Computed values

Crystal, Case, Functional, Restoring force on O at 55.32 fs [eV/Å], Restoring force on O at 71.9 fs [eV/Å]
initially bare TiN(100) with 1.4 O_N substitutions per nm², "recoil ejection of O from the surface, 0.71 nm² slab at 0 K, O launched at 8.929 eV along the outward normal from 0.14 Å below the top atom, 5 bonds to substrate Ti, single run", r2SCAN molecular dynamics, 0.51, 0.13